Computed values

| formula | symmetry | case | functional | quadrupole coupling eQVzz/h of ¹⁷O [MHz] | net spin on the atom (in its Voronoi cell) [electrons] |
|---|---|---|---|---|---|
| monoclinic zirconium(IV) oxide | P21/c | Os_Zr, charge +1, spin 3/2, about C1 symmetry, nucleus: O with 1 Os at 1.94 Å and 2 Zr at 2.23 to 2.25 Å, 1.94 Å from the atom with the most spin | r²SCAN on HSE06 geometries | -4.71 | 0.196 |